Calculated properties

NbS2 (P-3m1), under an applied pressure of 8 GPa by rVV10 (remark: doubtful: it includes the strain energy of another functional's geometry) → H − H(2H, trigonal prismatic) 10.56 meV atom⁻¹
3R-MoTe2 (R3m), under an applied pressure of 1 GPa by revTPSS (remark: doubtful: it includes the strain energy of another functional's geometry) → H − H(2H, trigonal prismatic) 6.99 meV atom⁻¹